Simulation summary

bare Si0.5Ge0.5(100), with buckled dimers (p(2×2)), C atom (in C4H10Ga; bonded to 2 H, C and Ga; one of 2 alike) of reacted GaEt3 (split into C4H10Ga (on Ge) and C2H5 (on Si)), coverage 0.82 per nm²
functional: PBEsol ΔSCF on r²SCAN+rVV10 geometries
remark: not checked against measurements; one random arrangement of the alloy; other products may be lower
core-level C 1s binding-energy shift relative to C bonded to 2 H, C and Ga in gaseous GaEt3: -0.78 eV

Ge(001)-(2×1):Cl, reaction Ge2H6(g) + Cl* → GeH3* + GeH3Cl(g) (exchange with a surface group; the two bonds swap partners) at a surface Sn atom next to Ge, 2.56 nm² cell
functional: r²SCAN+rVV10
zero-point energy correction to the adsorption energy before reaction: 0.04 eV

dangling O bond (one Ge back-bond) in the near-interface region of GeO₂ on Ge(110), 1.8 Å into the amorphous GeO2 from interface 1, total charge 0, reaction: O-H → bare O + H in a nearby bond
functional: HSE06 + transition-state theory with a kT/h prefactor
remark: one path at one site in one model; the atom ends bonded to another, not bare; not checked against measurements
log10 of the ZPE-corrected reverse rate constant in s⁻¹ at 125 °C: 2.8
log10 of the ZPE-corrected reverse rate constant in s⁻¹ at 400 °C: 7.2

V_Si near the interface of HfO₂/SiO₂ on Si(001), 3.0 Å into the Si from interface 1, the upper (001) face of Si against SiO2, at a site bonded to 4 Si
functional: r2SCAN
remark: one site in one model; a nearby site is lower; a lower state of another sort isn't counted; not converged with the cell's size; the same calculation in HSE06 missed its lab check
U_eff (q = 0): 0.29 eV
U_eff (q = -1): 0.34 eV

amorphous InGaZnO₄ slab bearing 6.9 OH per square nanometer of surface, band of the bend of OH bonded to two Zn (the lower in wavenumber of 2 such; one mode per cell) at the reacting site after the step O-H* + SiH3(NiPr2) → O-SiH3* + HNiPr2, 1.2 nm² cell
functional: PBEsol
remark: such values missed their lab check in r2SCAN+rVV10; one small patch, and a learned potential made the glass; the product may have lower forms; less sure, as it couples to atoms that were held
harmonic normal-mode frequency: 725 1/cm

AlN(0001), with three F for every four top Al atoms, surface Al atom (bonded to 3 N and F; 1.8 Å below the adsorbate-free surface's top heavy atom; one of 2 alike) beside intact adsorbed EtOH, coverage 1.00 per nm²
functional: r²SCAN ΔSCF on r²SCAN+rVV10 geometries
remark: its lab check passed, but had no case like this; the slab has an unscreened polarization field; the slab's own field lowers the top's lines by roughly 0.55 eV against the substrate's; its calibration, in a metal, may not carry over; a bond of the surface opens
Al 2p3/2 core ionization energy (relative to the vacuum level of the surface with no adsorbate, calibrated using one experimental peak): 81.04 eV

In-Zn-O in the amorphous phase (In:Zn at. ratio 1:1), O atom (bonded to 1 In and 3 Zn; 2.79 Å from the defect) at an O vacancy (charge +2; the missing O was bonded to 2 In and 2 Zn; nearest metals Zn at 2.1 Å, Zn at 2.2 Å, In at 2.3 Å, In at 2.8 Å and In at 3.3 Å)
functional: LAK on r²SCAN geometries
remark: such values missed their lab check; a learned potential made the glass
nuclear quadrupole coupling constant C_Q of ¹⁷O: 1.55 MHz

MeSH adsorbed on bare monoclinic ZrO2(-111), coverage 0.75 per nm², reacted: split into CH3S (on Zr) and H (on O), 1 S-H bond opened
functional: RPBE-D3//r²SCAN+rVV10
remark: not checked against measurements; other products may be lower
adsorption energy with surface reaction, referenced to the gas-phase molecule (exothermic negative): -1.15 eV